Computed values

[GGA-PBEsol] CaMg2Sb2 (No. 164), biaxial ε∥ = -0.5%, (0001) plane (remark: without LO-TO splitting): ω_max(Γ) = 245 cm⁻¹
[GGA-PBEsol] TaWN2 (Imm2): volume = 10 A^3/atom
[r²SCAN] L12 Ni3Sn (remark: doubtful: it includes the strain energy of another functional's geometry): E_f = -0.1 eV/atom; vs expt.: Ni3Sn (LT, P63/mmc): formation enthalpy -99.6 kJ/mol (298 K, nominal composition Ni0.74Sn0.26, tin solution calorimetry)
[PET-OMat-S (machine-learned potential)] L21 ScPt2Sn (remark: without LO-TO splitting): ω_max(Γ) = 192 cm⁻¹
[GGA-PBE] WRuGe2 (Fm-3m): wavenumber of the lowest-lying optical phonon at the Brillouin zone centre (negative if imaginary) = 55.52 cm⁻¹
[r²SCAN] hcp zinc (remark: doubtful): average DOS within approximately ±0.2 eV of the Fermi level = 0.167 states/eV per atom, mean Fermi speed = 15.26 10⁵ m/s
[PET-OMAD-S (machine-learned potential)] InGaN2 (No. 166): Voigt–Reuss–Hill shear modulus = 89.18 GPa, Hill Young's modulus EH = 232.1 GPa, elastic modulus C11 = 321.2 GPa, elastic modulus C12 = 162.4 GPa, elastic modulus C13 = 99.22 GPa, elastic modulus C33 = 388.8 GPa
[TPSS] lanthanum nickel borocarbide (No. 139) (remark: doubtful: it includes the strain energy of another functional's geometry): E_f = -0.5 eV/atom